Within PET-MAD-S 1.6 (machine-learned potential), the (311) surface of NbIr3 in Pm-3m (7.0 Å film) is found to have a specific surface energy of 3.4 J m⁻².
A neutral germanium vacancy (4-fold site) in Fe₂Ge₃ in P4̄c2 (40-site supercell) was studied in SOGGA, where its net spin magnetic moment per cell equals 3.926 μB and its largest atomic spin magnetic moment equals 1.656 μB.